First-principles data

At the r2SCAN on r2SCAN+rVV10 geometries level, a C atom (bonded to 3 H and C; one of 2 alike) of intact adsorbed iPrOH on fluorinated anatase TiO2(101), with 5.2 terminal F and 5.2 bridging F per nm² (coverage 0.86 per nm²) shows a Bader charge of C (ground state) of 0.05 e, a Bader charge of C (with the core hole, counting its charge) of -1.12 e, an adsorbate's gain of Bader electrons with the core hole (which overstates the charge transfer) of 0.09 and a range of the initial-state C 1s shifts over the like atoms (highest less lowest) of 0.09 eV. At the HSE06 level, the (Al_{In}–Mo_{In}) defect complex in cubic In2O3 (charge +2, spin 1/2, on the In site with 6 O at a mean 2.18 Å and the In site with 6 O at a mean 2.19 Å, about C1 symmetry, nucleus: In with 6 O at 2.15 to 2.42 Å, 3.43 Å from the atom with the most spin) (remark: rough, as it's sensitive to the k-mesh; the isotropic part lacks core polarization) shows a principal ¹¹⁵In hyperfine value (smallest in size) of 44.5 MHz, a principal ¹¹⁵In hyperfine value (middle in size) of 44.6 MHz and a principal ¹¹⁵In hyperfine value (largest in size) of 47.3 MHz. At the HSE06-D3(BJ)//r2SCAN+rVV10 level, the reaction (O)2Zr(C5H5)(NMe2)* + H2O → (O)2Zr(C5H5)(OH)* + HNMe2 (co-reactant's ligand exchange; following O-H* + ZrCp(NMe2)3 → O-Zr(C5H5)(NMe2)2* + HNMe2 and then O-H* + O-Zr(C5H5)(NMe2)2* → (O)2Zr(C5H5)(NMe2)* + HNMe2; the grafted Zr is bonded to two O of the surface) on amorphous SiO2 with 4.1 OH per nm² (1.45 nm² cell) (remark: not checked against measurements; one patch of a glass that a learned potential made; the reference surface relaxed to a lower form) shows an adsorption energy before reaction (negative if bound) of -0.65 eV, a reaction energy (from the separated reactants to the separated products) of -0.33 eV, a reaction energy (from the separated reactants to the separated products, at the best site found) of -0.30 eV, a reaction energy (from the separated reactants to the adsorbed products, before desorption) of -0.95 eV and a desorption energy of the gaseous product of 0.63 eV. At the harmonic transition-state theory on optB88-vdW//rev-vdW-DF2 level, the dissociation of adsorbed NbF5 into adsorbed NbF4 and adsorbed F on the Si-terminated (10-12) surface of NbSi2 precovered with 13.7 F per nm² (slab cell with a surface area of 1.53 nm²) (remark: the same calculation in rev-vdW-DF2 missed its lab check on clean surfaces' barriers; the surface itself rearranges; the layer rearranges into a higher form than its reference, and a lower one may exist; may include a further rebuilding of the surface; no saddle, and the path may rise further; may be too fast, as any rise to the separated fragments isn't counted) shows a log10 of the reaction probability per collision from the gas (300 °C, if the layer doesn't block it) of -25.0. At the HSE06 on r2SCAN geometries level, an O atom (bonded to 3 Ga; 2.88 Å from the defect) (the higher in coupling of 2 such) at an O vacancy holding one H (charge -1; as H on metal; the missing O was bonded to 3 Ga; nearest metals Ga at 1.6 Å, Ga at 1.9 Å, Ga at 2.1 Å, Ga at 3.2 Å and Ga at 3.4 Å) in amorphous Ga2O3 (remark: such values missed their lab check; a learned potential made the glass; metals trap two of the electrons) shows a quadrupole coupling C_Q of ¹⁷O of 5.85 MHz. According to r2SCAN molecular dynamics, the recoil ejection of O from the surface of initially bare MgO(100), then modified (O replaced by 2 F: 11.4 per nm²) (kick along the outward normal to the O atom, which has 4 O-Mg bonds to the surface and lies 2.09 Å below the highest atom, 1.41 nm² cell at 0 K) (remark: not checked against measurements; it probably has to squeeze past another atom) has a threshold recoil energy of 13.6 eV and a ratio of the threshold recoil energy to the frozen-atom removal energy of 1.39. According to HSE06, an N vacancy near the interface of SiO2 on Si3N4 (model 2) (at a depth of 0.4 Å in amorphous SiO2 from interface 2, 3-fold coordinated by Si) (remark: one site in one model; the defect moves or rebonds away from this site) has a net spin moment (charge state -1) of 0.00 μB and a shortest distance across the vacancy, Si-Si (charge state -1) of 2.32 Å. At the HSE06 ΔSCF on r2SCAN+rVV10 geometries level, a surface Hf atom (bonded to 6 O, and to O of the adsorbate; 1.9 Å below the adsorbate-free surface's top heavy atom) beside intact adsorbed RuO4 on hydroxylated monoclinic HfO2(-111) slab carrying 2.3 terminal OH groups, 2.3 bridging OH groups and 2.3 H2O molecules per square nanometer of surface (surface coverage 0.76 nm⁻²) (remark: its lab check passed, but had no case like this; its calibration, in a metal, may not carry over; a bond of the surface opens; less sure for a transition metal in a compound) shows a core-level Hf 4f7/2 binding energy (from the vacuum level of the adsorbate-free surface, calibrated to one measured line) of 20.96 eV.